Calculated properties

Crystal  Method  Remark  E$_{th}$ (thermochemical, 0 K) [eV]
SiCl$_2$(NCO)⁺ + Cl + 2e⁻ channel in electron ionization of gaseous SiCl$_3$(NCO)  r2SCAN-D4//ωB97X-D3(BJ)  not checked against measurements  12.37
the gas-phase ion-pair formation e⁻ + ScHEt2 → ScHEt⁺ + C2H5⁻ + e⁻  B2GP-PLYP-D3(BJ)//ωB97X-D3(BJ)  not checked against measurements  9.10
gas-phase ion-pair formation e⁻ + SiCp → Si⁺ + Cp⁻ + e⁻  B2GP-PLYP-D3(BJ)//ωB97X-D3(BJ)  not checked against measurements  9.22
dissociative electron attachment to gas-phase ReF$_5$ yielding F⁻ and ReF$_4$  CCSD(T)//ωB97X-D3(BJ)  not checked against measurements  0.63
dissociative (e,2e) reaction of gas-phase GeF$_2$Cl leading to neutral GeFCl and the F⁺ ion  ωB97M-V//ωB97X-D3(BJ)  not checked against measurements  20.40
dissociative electron attachment to gas-phase W(CF$_3$)F$_5$ yielding F⁻ and W(CF$_3$)F$_4$  r2SCAN-D4//ωB97X-D3(BJ)  not checked against measurements  1.47
gas-phase dissociative electron attachment e⁻ + WPhCl5 → WCl5 + Ph⁻  PBE0-D3(BJ)//ωB97X-D3(BJ)  not checked against measurements  0.54
the gas-phase ion-pair formation e⁻ + SeMe(SH) → Se(SH)⁻ + CH3⁺ + e⁻  PBE0-D3(BJ)//ωB97X-D3(BJ)  not checked against measurements  10.47